Simulation summary

Formula  Symmetry  Theory  Remark  Result
Zr3Co2Ga4  C2/m  BEEF-vdW  doubtful: it includes the strain energy of another functional's geometry  formation energy -0.5 eV/atom
Ti6Ge2Pt  P-62m  PET-OMat-S (machine-learned potential)  -  volume 17 Å³/atom
YAgZrS4  Imma  PET-OMat-S (machine-learned potential)  -  formation energy -1.5 eV/atom
In8P5As2Sb  Amm2  PET-OMat-S (machine-learned potential)  -  bulk modulus 51 GPa